First-principles data

Task: estimate the r2SCAN result for a (010) slab of Ni2TiHf (P21/m) (film thickness 4.0 Å).
Answer: density of electronic states g(E) within roughly 0.2 eV on either side of the Fermi level 0.953 states/eV per atom

Q: What does rev-vdW-DF2 give for a (11-20) slab of PtSrBa (P3m1) (film thickness 6.6 Å) (remark: doubtful: it includes the strain energy of another functional's geometry)?
A: The surface energy σ is 0.6 J m-2.

Task: estimate the r2SCAN result for InTi4SbN2 (P-6m2).
Answer: unit cell dimension a 3.185 angstrom, length of lattice vector c 13.22 angstrom, D_calc 6.518 g/cc, ⟨dNN⟩ 2.310 angstrom and minimum distance between any two atoms 2.098 angstrom

Task: estimate the r2SCAN+SOC result for CuZrGe2 (P4/nmm).
Answer: density of electronic states g(E) within roughly 0.4 eV on either side of the Fermi level 0.363 states/eV per atom

Task: estimate the PBEsol result for a neutral Cs monovacancy in Cs4O5At (I4) (vs. pure elements, 30 atoms/cell).
Answer: formation energy E_f 2.7 eV

Task: estimate the HSEsol result for CoV (Pm-3m).
Answer: total magnetic moment per atom 1.0 μB/atom

Task: estimate the HISS result for the (10-10) surface of WCo4Al (P-3m1) (12.0 Å film).
Answer: density of electronic states g(E) within roughly 0.2 eV on either side of the Fermi level 0.233 states/eV per atom, spin polarisation near the Fermi level 14.52 % and largest local spin magnetic moment μ_spin 2.072 μ_B

Task: estimate the r2SCAN result for Sc3Ti5N8 (R-3m).
Answer: formation energy -2.1 eV per atom

Q: What does MS0 give for a neutral Na vacancy in Na3N (Pm-3m) (32-atom cell) (remark: doubtful: the cell isn't fully relaxed)?
A: The density of electronic states g(E) within roughly 0.4 eV on either side of the Fermi level is 0.600 states/eV per atom.

Task: estimate the PBEsol result for vanadium replacing Nb in NbRb2Cl6 (Fm-3m) (substitution level 1/4).
Answer: ΔE_sub -0.3 eV

Q: What does B1WC give for a neutral Pb-on-S antisite defect in PbMgSSe (P2/m) (cell size N_atoms = 32) (remark: doubtful: the moment doesn't fit the electron count, so bands are partly filled on this k-mesh)?
A: The computed max. energy gap near EF is 0.446 eV, the computed E_LUMO − E_HOMO is 0.000 eV, the total magnetization of the cell is 1 μ_B and the largest local spin magnetic moment μ_spin is 0.268 μ_B.

Task: estimate the LDA result for AgCoY4 (C2/c).
Answer: computed band gap Eg 0.0 eV

Task: estimate the PBEsol result for a neutral Co vacancy in a sheet of CoPtSe4 (36-atom cell).
Answer: workfunction 5.3 eV

Q: What does HSE06 give for Sb substituting for S (next to 3 Cd and 1 Mg) in MgCdSSe (P3m1) (1 in 8) (remark: doubtful: it includes the strain energy of another functional's geometry)?
A: The ΔE_sub is 3.2 eV.

Q: What does MS1 give for NiPd3Cu2Sn2 (Pmmm) (remark: doubtful: it includes the strain energy of another functional's geometry)?
A: The formation energy is -0.3 eV per atom.

Task: estimate the r2SCAN result for Zr replacing Cd in wurtzite CdS (P63mc) (substitution level 1/18).
Answer: unit cell dimension a 4.176 angstrom, length of lattice vector c 6.772 angstrom, ⟨d⟩ from the doped site to its 4 NNs 2.542 angstrom and volumetric strain based on volume per atom 0.645 %

Q: What does r2SCAN give for a neutral Cu-on-Pt antisite defect in GaCuPt2 (P4/mmm) (cell size N_atoms = 32)?
A: The density of electronic states g(E) within roughly 0.4 eV on either side of the Fermi level is 0.206 states/eV per atom.

Task: estimate the PBEsol result for a (0001) slab of Zn6RuCa2 (P-3m1) (film thickness 5.8 Å).
Answer: workfunction 3.9 eV

Task: estimate the r2SCAN result for a (101) slab of Mn5V4Nb (P4/mmm) (film thickness 11.3 Å) (remark: doubtful: the cells may be in different spin or electronic states, so their differences needn't come from the stated change).
Answer: surface energy σ 3.6 J m-2

Task: estimate the HSE06 result for a neutral Pd vacancy in PbPdF4 (I4/mcm) (24-atom cell).
Answer: computed max. energy gap near EF 2.168 eV and computed E_LUMO − E_HOMO 2.168 eV

Q: What does HSE06+D3(BJ) give for P replacing Se in NbTiSe (P4/nmm) (substitution level 1/8)?
A: The density of electronic states g(E) within roughly 0.4 eV on either side of the Fermi level is 0.477 states/eV per atom.

Task: estimate the PBEsol+DMFT result for Co substituting for Pt (site 1 of 3) in Sr2Pt4Ga3As (C222) (1 in 12).
Answer: largest screened d-shell local moment in the paramagnetic phase 0.819 μ_B and maximum equal-time d-shell moment 1.527 μ_B

Q: What does PBEsol give for GaAlCu2Ir2Zr2 (P-4m2)?
A: The density of electronic states g(E) within roughly 0.4 eV on either side of the Fermi level is 0.610 states/eV per atom and the enthalpy of mixing ΔH_mix from the F-43m end members ZrIrCuAl and ZrIrCuGa is -1.183 meV/atom.

Task: estimate the HSE06 result for the (110) surface of TaMnCo2 (Fm-3m) (8.3 Å film).
Answer: computed band gap Eg 0.0 eV

Task: estimate the BEEF-vdW result for a (110) slab of Ag5HfMg4 (P4/mmm) (film thickness 9.0 Å).
Answer: density of electronic states g(E) within roughly 0.2 eV on either side of the Fermi level 0.602 states/eV per atom

Q: What does r2SCAN give for a (11-20) slab of HfBe2 (P6/mmm) (film thickness 3.8 Å)?
A: The ⟨dNN⟩ is 2.312 angstrom, the vertical distance between the film's topmost and bottommost nuclei is 2.064 angstrom and the minimum distance between any two atoms is 2.212 angstrom.

Q: What does LDA give for a (110) slab of Mo3Ti4 (C2/m) (film thickness 8.0 Å)?
A: The density of electronic states g(E) within roughly 0.2 eV on either side of the Fermi level is 1.270 states/eV per atom.

Q: What does PET-OMat-S (machine-learned potential) give for a neutral Zn interstitial in Zr4ZnO2 (P21/m) (28-atom cell, from the pure elements)?
A: The formation energy E_f is 3.4 eV.

Q: What does optB88-vdW give for the (10-10) surface of Ta3V3Rh2 (R32) (10.0 Å film) (remark: doubtful: it includes the strain energy of another functional's geometry)?
A: The surface energy σ is 3.0 J m-2.

Q: What does PBEsol give for a (11-20) slab of Cd3Mg2Se3Te2 (R3m) (film thickness 4.4 Å)?
A: The computed band gap Eg is 2.3 eV.

Task: estimate the PBEsol result for the (010) surface of SrRh2Bi2 (P21/m) (7.1 Å film).
Answer: computed band gap Eg 0.0 eV

Q: What does PET-MAD-S 1.6 (machine-learned potential) give for Ti replacing Ta (next to 6 Al and 6 Ta) in AlTa2 (I41/amd) (substitution level 1/16)?
A: The ΔE_sub is -0.5 eV.